First-principles data

Heusler NbCo₂Al (space group Fm3̄m, #225), Cu-for-Co substitution (Cu_Co), 12.5% Cu; DFT-HSE06; DOS near EF (about ±0.4 eV): 0.254 states/eV per atom; spin polarization near the Fermi level: 9.93 %; net spin magnetisation per cell: 9.106 μB; maximum site-projected spin moment: 1.656 μB
InSbSeTe₂ (space group R3̄m, #166), freestanding sheet, 2 layers; HSE06+D3; ionisation energy: 5.02 eV
InAsS₃, P-for-As substitution (P_As) in a sheet, 1 in 4; vdW-DF3-opt2; E_vac − E_CBM: 5.16 eV
LiAgCl₂ (space group I4̄2d, #122), neutral Cl monovacancy (V_Cl), 32-atom cell; DFT-r2SCAN; average outward movement of the atoms coordinating the defect site: -0.252 Å; largest displacement magnitude among host-lattice atoms: 0.709 Å
SmCoGe (space group Pnma, #62); DFT-r2SCAN (remark: doubtful); DOS near EF (about ±0.4 eV): 1.202 states/eV per atom; spin polarization near the Fermi level: 50.33 %; maximum site-projected spin moment: 5.287 μB
ordered In₀.₃₇₅Ga₀.₅Al₀.₁₂₅As (space group Cm, #8), neutral In monovacancy (V_In) (site 1 of 3), 32-atom cell; DFT-r2SCAN; average outward movement of the atoms coordinating the defect site: -0.204 Å; largest displacement magnitude among host-lattice atoms: 0.281 Å
YAlCO (space group P6₃mc, #186); DFT-r2SCAN; conduction-band effective mass: 0.49 m_e
TaNb₂Mo₃ (space group Amm2, #38), (010)-oriented surface, 4.8 Å film; r²SCAN+SOC; calculated E_gap: 0.00 eV
RbInAs (space group C2/m, #12), Si-for-In substitution (Si_In), 1 in 12; DFT-r2SCAN (remark: doubtful); substitution energy: 1.43 eV
ZrMoZn₄ (space group F4̄3m, #216), neutral Zn monovacancy (V_Zn), 24-atom cell, from the pure elements; r²SCAN+SOC; ΔEf: 2.06 eV
MnPdPtO₆ (space group P312, #149); rev-vdW-DF2; bulk modulus B: 72 GPa
Ta₃V₄Sn (space group P4/mmm, #123), neutral Sn monovacancy (v_Sn), 32-atom cell; DFT-r2SCAN; DOS near EF (about ±0.4 eV): 1.170 states/eV per atom